RuCoPdSi6 (No. 107) | MACE-MPA-0 (machine-learned potential) (remark: without LO-TO splitting) | highest phonon wavenumber at q = 0 (without LO–TO splitting): 353 1/cm
HfTi2VO8 (No. 8) | r2SCAN | maximum atom-resolved spin moment: 0.994 μ_B